| formula | system | method | remark | transition level above valence band of amorphous InGaZnO4 (+1/0) [eV] |
|---|---|---|---|---|
| Mg-on-Ga substitutional defect near the amorphous SiO2/amorphous InGaZnO4 heterointerface | 2.7 Å into the amorphous InGaZnO4 from interface 1 | HISS | one site in one model; a metastable level in HSE06; involves a charge at which the stack's own anions bond to each other; the same calculation in HSE06 missed its lab check | 1.71 |